Computed values

[RPBE//rev-vdW-DF2] COOH adsorbed on the (10-15) face of ruthenium with an existing adlayer of 1.8 EtCp/nm², 1.69 nm² cell (remark: the same calculation in rev-vdW-DF2 missed its lab check on clean surfaces; the clean surface's cell may differ in width): change in adsorption energy from the clean surface (positive if weaker) = 0.07 eV